Q: What does HSE give for Ca replacing Y next to N replacing O (Ca_Y–N_O) in bixbyite yttrium oxide (charge -1, spin 1/2, on the Y site with 6 O at a mean 2.28 Å, about C1 symmetry, nucleus: Y with 1 N at 2.27 Å and 5 O at 2.27 to 2.33 Å, 2.27 Å from the atom with the most spin) (remark: the isotropic part lacks core polarization)?
A: The ⁸⁹Y hyperfine A-tensor eigenvalue of smallest magnitude is 8.18 MHz, the intermediate-magnitude principal value of the ⁸⁹Y hyperfine tensor is 9.10 MHz and the yttrium-89 principal hyperfine coupling of greatest magnitude is 9.27 MHz.